Simulation summary

| formula | symmetry | method | ΔE_f [eV/atom] |
|---|---|---|---|
| monoclinic Rb3OF | C2/c, monoclinic | r2SCAN+rVV10 | -1.77 |
| triclinic Pb2K3Cl8 | P-1, triclinic | r2SCAN+rVV10 | -1.67 |
| triclinic C15H13Br2CoN5S | P-1, triclinic | r2SCAN+rVV10 | 0.03 |
| orthorhombic Ce4O3Cl4 | Pmm2, orthorhombic | r2SCAN+U | -3.21 |
| monoclinic Sn6PTe3S2 | C2/m, monoclinic | r2SCAN+rVV10 | -0.26 |
| tetragonal Cs3SbCl7 | P4/mbm, tetragonal | r2SCAN+rVV10 | -1.77 |
| V5Mo4Pd | P4/mmm | r2SCAN | -0.12 |
| tetragonal Ga4AgRh5 | P4/mmm, tetragonal | r2SCAN | -0.58 |
| rhombohedral InPd6Ba2B | R-3m, rhombohedral | r2SCAN | -0.57 |
| tetragonal Tl2RbCs2Br7 | I4/mmm, tetragonal | r2SCAN+rVV10 | -1.36 |
| La2AgGa2 | C2/m | r2SCAN | -0.58 |
| CaInGa | P-6m2 | r2SCAN | -0.58 |
| monoclinic NaSeO2Cl | P2_1/m, monoclinic | r2SCAN | -1.20 |
| CsHgIBr2 | P21/m | r2SCAN+rVV10 | -1.10 |
| orthorhombic C5H5NO4S | P2_12_12_1, orthorhombic | r2SCAN+rVV10 | -0.54 |
| LiYb(CN2)2 | Pbcn | r2SCAN | -0.75 |
| monoclinic Pt3NiB | C2/m, monoclinic | r2SCAN | -0.14 |
| tetragonal Pd14TaZr | P4/mmm, tetragonal | r2SCAN | -0.38 |
| monoclinic Ga2CrV2 | C2/m, monoclinic | r2SCAN | -0.19 |
| tetragonal ordered Hg0.8Cd0.2F2 | I4/m, tetragonal | r2SCAN | -1.79 |
| tetragonal ordered LaMg0.2Zn0.8 | P4/mmm, tetragonal | r2SCAN | -0.29 |
| orthorhombic Co2SrO4 | Pmmn, orthorhombic | r2SCAN+U | -1.83 |
| rhombohedral Hf4BaS8 | R-3m, rhombohedral | r2SCAN+rVV10 | -1.93 |
| Sr3Rh2Zn3 | Pnma | r2SCAN | -0.37 |